Simulation summary

| compound | case | method | remark | result |
|---|---|---|---|---|
| otherwise adsorbate-free Si0.5Ge0.5(001) 2×1 surface, epitaxially strained to Si (−2.0%) | reaction GeH2* → GeH* + H* (decomposition of an adsorbed fragment; the group's H moves to a surface Si atom that is two bonds from its site) bridging the two atoms of one dimer (Si and Si), periodic surface cell, 2.36 nm² | r2SCAN+rVV10 | not checked against measurements; one random arrangement of the alloy | reaction energy -0.17 eV; energy of reaction to the product, lowest-energy site found -0.35 eV |
| the reaction Ru(C2H5)* → Ru* + C2H5* on Ru(10-11) | - | r2SCAN+rVV10//rev-vdW-DF2 | this method puts whole depositions too far uphill | Δ_rE for separately adsorbed species 0.03 eV |
| second transition state in the aqueous cleavage of the Ge-N bond of Ge(OH)3-NHGe(OH)3 (a cluster model of the oxidised surface of a nitride of Ge) by HF | 3 further explicit waters, etchant at 1 mol/L, associative path; at this point: H transfer | ωB97M-V/SMD//B3LYP-D4 | - | Wiberg index of the scissile Ge–N bond to the leaving group 0.66; central Ge atomic charge (IAO) 1.72 e; charge of the departing N atom in the intrinsic atomic orbital basis -1.01 e |
| the gas-phase reaction LaCl2(NHMe) → LaCl2 + NHMe | - | CCSD(T)//PBE0-D3(BJ) | not checked against measurements | enthalpy of bond dissociation at 298 K 384.0 kJ/mol |